Computed values

With r2SCAN meta-GGA, we obtain for CaNiCu2 in R-3m a nearest neighbours (Ni–Cu) of 2.43 Å, a nearest neighbours (Ca–Ni) of 2.92 Å and a nearest neighbours (Ca–Cu) of 2.94 Å.
With r2SCAN meta-GGA, we obtain for monoclinic Ag5Au5Zn2 in C2/m a mean Bader basin volume (Ag) of 16.1 Å³, a mean Bader basin volume (Au) of 19.5 Å³ and a mean Bader basin volume (Zn) of 12.1 Å³.
Calculations on orthorhombic RhCu5 in Cmmm with r2SCAN meta-GGA yield a reflectance (450 nm) of 59 %, a reflectance (550 nm) of 63 %, a reflectance (633 nm) of 67 % and a reflectance (650 nm) of 67 %.
With r²SCAN+U shifted to the HSE06 gap, we obtain for CaFe2Sb2(PO4)6 in R-3 an onset of direct absorption at 1 per μm of 4.45 eV, a calculated onset above band gap of 0.02 eV, an onset of direct absorption at 10 per μm of 4.49 eV, a direct absorption at 589 nm of 0.00 per μm and an efficiency of an ideal solar cell 0.5 μm thick by direct absorption of 0.0 %.
With r²SCAN+rVV10, we obtain for Sb-121 Mossbauer data on monoclinic Ba6Sb2PCl3 in C2/m an isomer shift against InSb (Sb) of 1.17 mm/s, a quadrupole coupling (Sb) of -2.84 mm/s, a field gradient Vzz (Sb) of 6.48 ×10²¹ V/m² and a field gradient's asymmetry (Sb) of 0.03.
With r2SCAN meta-GGA, we obtain for rhombohedral Tl6PoO12 in R-3 a plasma frequency of 0.49 eV, a rms Fermi velocity of 2.22 ×10⁵ m/s, a resistivity times mean free path of 816 ×10⁻¹⁶ Ω m², a lowest plasma frequency of 0.47 eV, a highest plasma frequency of 0.50 eV and a resistivity times mean free path along best axis of 751 ×10⁻¹⁶ Ω m².
With r2SCAN meta-GGA, we obtain for tetragonal Cr3FeNi12 in P4/mmm a nearest neighbours (Fe–Ni) of 2.47 Å, a nearest neighbours (Ni–Ni) of 2.47 Å and a nearest neighbours (Cr–Ni) of 2.48 Å.
Calculations on Cs2AcPuS4 in P2/m with r²SCAN+rVV10 yield a mean electron mass of 6.90 electron masses.
With r²SCAN+U, we obtain for monoclinic LaZnFeSnO6 in Pc a hole mass (at 19° from a) of 4.8 m_e, a hole mass (along b) of 5.8 m_e and a hole mass (at 19° from the normal to the ab plane) of 8.9 m_e.
Calculations on triclinic C8H12ClN3O in P-1 with r²SCAN+rVV10 yield an energy above hull of 161 meV/atom, a cohesive energy of 4.59 eV/atom and a density of 1.48 g/cm³.
With r2SCAN meta-GGA, we obtain for orthorhombic Cu2SiS3 in Fdd2 a calculated band gap of 1.32 eV. When Cu2SiS3 (phase not stated) is measured, the band gap is 2.56 eV.
Calculations on Sc5TiPd6 in Immm with r2SCAN meta-GGA yield a states at the Fermi level per eV per atom of its element (Sc 3d) of 0.80, a states at the Fermi level per eV per atom of its element (Ti 3d) of 1.60 and a states at the Fermi level per eV per atom of its element (Pd 4d) of 0.22.